With HSE06, we obtain for monoclinic Pb$_{2}$Au$_{2}$LiNaTe$_{4}$ [P2, #3] (-2% uniaxial strain along [100]) a computed minimum direct band gap of 1.990 eV, an E$_{strain}$ of 1.161 meV/atom and a σ$_{uniaxial}$ (tensile > 0) of -0.569 GPa.
With r2SCAN+SOC, we obtain for hexagonal Mo$_{3}$N [P$\bar{6}$m2, #187] a mean density of states in a window of roughly ±0.2 eV centred on E$_{F}$ of 1.120 states/eV per atom and an average Fermi velocity of 2.822 10⁵ m/s.